Simulation summary

1. monoclinic Ni8Co2Rh (space group C2/m), under biaxial strain of -2.4% in the (010) plane: WC magnetic moment 0.83 μB/atom
2. tetragonal Au2Ti (space group I4/mmm), shear strain of +3.6% between the [100] and [001] directions: TM magnetic moment 0.13 μB/atom
3. Ba3RuFe2S9 (space group P-3m1): HSE06 magnetic moment 0.92 μB/atom
4. Hf2CoN2 (space group I4/mmm): r2SCAN (remark: doubtful) magnetic moment 0.16 μB/atom
5. monoclinic C18H19I2FeN6O3S2 (space group Cc): LDA magnetic moment 0.10 μB/atom
6. monoclinic FeO2Br (space group C2/m): HSE06 magnetic moment 0.00 μB/atom
7. rhombohedral Mn2Ag2MgO6 (space group R-3): HSE12s magnetic moment 0.55 μB/atom
8. MnAg3 (space group I4/mmm): HSE06 (remark: not the ground state) magnetic moment 1.16 μB/atom
9. orthorhombic Zn5Ti3 (space group Pmmm): r2SCAN magnetic moment 0.28 μB/atom
10. MnFe2MgN (space group P4/mmm), +2% biaxial strain in the (001) plane: r2SCAN (remark: doubtful: it relaxed to a cell whose proportions differ from the given one's by over 8%) magnetic moment 1.64 μB/atom
11. CoPd3Ni4 (space group P4/mmm): PBEsol magnetic moment 0.70 μB/atom
12. tetragonal HfVS4 (space group I-4), ferromagnetic configuration: HSE12s magnetic moment 0.17 μB/atom
13. BaVCl6 (space group R-3), spins up-up-down: BLYP magnetic moment 0.04 μB/atom
14. monoclinic IrTiHf2O8 (space group C2/m): r2SCAN magnetic moment 0.08 μB/atom
15. FeZnPb2O6 (space group R3): LDA+U magnetic moment 0.42 μB/atom
16. cubic AuPt4Tb (space group F-43m), cell parameters taken from TbNi4Au: PBEsol magnetic moment 1.05 μB/atom
17. triclinic C30H16N9 (space group P-1), at 1 GPa: rVV10 magnetic moment 0.00 μB/atom
18. MoFe2Pt3 (space group P4/mmm), -0.8% biaxial strain in the (001) plane: BLYP magnetic moment 1.07 μB/atom
19. hexagonal Mo3Ni2O8 (space group P63mc), uniaxially strained by +2% along [0001]: HSE06 (remark: doubtful: a label or description may not fit the structure that was computed) magnetic moment 0.31 μB/atom
20. tetragonal Ga3Ni12Ir (space group P4/mmm): r2SCAN magnetic moment 0.31 μB/atom
21. tetragonal Ni3Pt4Co (space group I4/mmm), at 3 GPa: optPBE-vdW magnetic moment 0.65 μB/atom
22. monoclinic Fe2BaN4O14 (space group C2/c): PBEsol magnetic moment 0.31 μB/atom
23. trigonal MnAs2O6 (space group P-31m), all spins aligned parallel: r2SCAN magnetic moment 0.56 μB/atom
24. CrSn2O6 (space group P42/mnm), -2.4% uniaxial strain along [110]: PBEsol magnetic moment 0.22 μB/atom